First-principles data

cubic InSb(110)/rhombohedral CaPtF6(01-12) interface
functional: r2SCAN+rVV10
separation work: 0.672 J/m²
shortest interfacial contact distance: 2.14 angstrom
interfacial dipole: -0.806 eV

fcc Rh(100)/monoclinic HfTe3(001) interface, lattice match 2
functional: r2SCAN+rVV10
separation work: 2.02 J/m²
shortest interfacial contact distance: 2.54 angstrom
contact potential difference V_CPD: 0.314 eV

α-Ge3N4(10-10)/hexagonal InN(11-20) interface
functional: r2SCAN+rVV10
separation work: 1.65 J/m²
shortest interfacial contact distance: 1.81 angstrom
interfacial dipole: 0.354 eV

cubic SrMg(100)/orthorhombic Ti9Se2(010) interface
functional: r2SCAN+rVV10
separation work: 1.73 J/m²
shortest interfacial contact distance: 2.69 angstrom
contact potential difference V_CPD: -0.557 eV